DFT results

| Compound | Space group | Functional | Formation energy [eV per atom] |
|---|---|---|---|
| LaNi2Si | P63/mmc | DFT (r2SCAN) | -0.65 |